DFT results

According to MACE-MPA-0 (machine-learned potential), tetragonal MgIn2TiO6 in P4/mmm, #123 has a formation energy from the elements of -1.84 eV per atom.